diffusion of the interstitial O along the Σ7 (321)[-111] symmetric tilt grain boundary in CsCl-type RuAl / GGA-PBEsol (remark: not checked against measurements) / defect segregation energy with respect to bulk RuAl (negative = bound): -1.03 eV